First-principles data

RhSi [Pnma, No. 62], Re impurity, chemical potentials bounded by the elemental phases or spontaneous vacancy formation, competing compounds not considered by optB86b-vdW on r2SCAN geometries (remark: not checked against measurements) → equilibrium Ea for interstitial diffusion from the ground-state site, Rh-rich 3.69 eV, equilibrium Ea for interstitial diffusion from the ground-state site, Si-rich 5.26 eV
ZrC [Fm-3m, No. 225], Pd impurity, chemical potentials bounded by the elemental phases or spontaneous vacancy formation, competing compounds not considered by PBEsol on r2SCAN geometries (remark: not checked against measurements) → equilibrium Ea for interstitial diffusion from the ground-state site, Zr-rich 5.54 eV, equilibrium Ea for interstitial diffusion from the ground-state site, C-rich 4.57 eV
MoP [P-6m2], dissolved Ga, rich limits set by the pure elements or spontaneous vacancies, ignoring other compounds by optB86b-vdW on r2SCAN geometries (remark: not checked against measurements) → equilibrium Ea for interstitial diffusion from the ground-state site, Mo-rich 6.20 eV, equilibrium Ea for interstitial diffusion from the ground-state site, P-rich 4.83 eV
NbN [P-6m2, No. 187], Mn impurity, chemical potentials bounded by the elemental phases or spontaneous vacancy formation, competing compounds not considered by RPBE on r2SCAN geometries (remark: not checked against measurements) → equilibrium Ea for interstitial diffusion from the ground-state site, Nb-rich 7.19 eV, equilibrium Ea for interstitial diffusion from the ground-state site, N-rich 9.10 eV
TiB2 [P6/mmm], dissolved Cr, rich limits set by the pure elements or spontaneous vacancies, ignoring other compounds by optB86b-vdW on r2SCAN geometries (remark: not checked against measurements; may not be converged with the cell's size; this route is in doubt) → equilibrium Ea for interstitial diffusion from the ground-state site, Ti-rich 7.10 eV, equilibrium Ea for interstitial diffusion from the ground-state site, B-rich 10.39 eV
CoSi2 [Fm-3m, No. 225], In impurity, chemical potentials bounded by the elemental phases or spontaneous vacancy formation, competing compounds not considered by optB86b-vdW on r2SCAN geometries (remark: not checked against measurements) → equilibrium Ea for interstitial diffusion from the ground-state site, Co-rich 4.35 eV, equilibrium Ea for interstitial diffusion from the ground-state site, Si-rich 3.68 eV
Ta2N [P-31m, No. 162], Ge impurity, chemical potentials bounded by the elemental phases or spontaneous vacancy formation, competing compounds not considered by optB86b-vdW on r2SCAN geometries (remark: not checked against measurements; a lower, disordered structure isn't counted; this route is in doubt) → equilibrium Ea for interstitial diffusion from the ground-state site, Ta-rich 3.71 eV, equilibrium Ea for interstitial diffusion from the ground-state site, N-rich 5.15 eV
TiSi [Pnma, No. 62], Al impurity, chemical potentials bounded by the elemental phases or spontaneous vacancy formation, competing compounds not considered by optB86b-vdW on r2SCAN geometries (remark: not checked against measurements) → equilibrium Ea for interstitial diffusion from the ground-state site, Ti-rich 6.88 eV, equilibrium Ea for interstitial diffusion from the ground-state site, Si-rich 5.33 eV
V2N [P-31m], dissolved Li, rich limits set by the pure elements or spontaneous vacancies, ignoring other compounds by optB86b-vdW on r2SCAN geometries (remark: not checked against measurements) → equilibrium Ea for interstitial diffusion from the ground-state site, V-rich 3.46 eV, equilibrium Ea for interstitial diffusion from the ground-state site, N-rich 5.10 eV
Zr [P63/mmc], dissolved Zn by RPBE on r2SCAN geometries (remark: the same calculation in r2SCAN missed its lab check; this route is in doubt) → equilibrium interstitial diffusion activation energy Q, measured from its lowest-energy site 2.20 eV
VN [P-6m2], dissolved Si, rich limits set by the pure elements or spontaneous vacancies, ignoring other compounds by optB86b-vdW on r2SCAN geometries (remark: not checked against measurements) → equilibrium Ea for interstitial diffusion from the ground-state site, V-rich 6.63 eV, equilibrium Ea for interstitial diffusion from the ground-state site, N-rich 9.37 eV
Ti5Si3 [P63/mcm, No. 193], V impurity, chemical potentials bounded by the elemental phases or spontaneous vacancy formation, competing compounds not considered by optB86b-vdW on r2SCAN geometries (remark: not checked against measurements) → equilibrium Ea for interstitial diffusion from the ground-state site, Ti-rich 2.54 eV, equilibrium Ea for interstitial diffusion from the ground-state site, Si-rich 3.78 eV
WN [Pm-3m, No. 221], Cr impurity, chemical potentials bounded by the elemental phases or spontaneous vacancy formation, competing compounds not considered by PBEsol on r2SCAN geometries (remark: not checked against measurements) → equilibrium Ea for interstitial diffusion from the ground-state site, W-rich 5.91 eV, equilibrium Ea for interstitial diffusion from the ground-state site, N-rich 5.92 eV
ZrN [Fm-3m, No. 225], Mg impurity, chemical potentials bounded by the elemental phases or spontaneous vacancy formation, competing compounds not considered by r2SCAN (remark: not checked against measurements) → equilibrium Ea for interstitial diffusion from the ground-state site, Zr-rich 9.61 eV, equilibrium Ea for interstitial diffusion from the ground-state site, N-rich 11.83 eV
WSi2 [I4/mmm, No. 139], Pd impurity, chemical potentials bounded by the elemental phases or spontaneous vacancy formation, competing compounds not considered by RPBE on r2SCAN geometries (remark: not checked against measurements; may not be converged with the cell's size; this route is in doubt) → equilibrium Ea for interstitial diffusion from the ground-state site, W-rich 6.07 eV, equilibrium Ea for interstitial diffusion from the ground-state site, Si-rich 6.41 eV
IrSi [Pnma, No. 62], Co impurity, chemical potentials bounded by the elemental phases or spontaneous vacancy formation, competing compounds not considered by r2SCAN (remark: not checked against measurements) → equilibrium Ea for interstitial diffusion from the ground-state site, Ir-rich 2.50 eV, equilibrium Ea for interstitial diffusion from the ground-state site, Si-rich 3.96 eV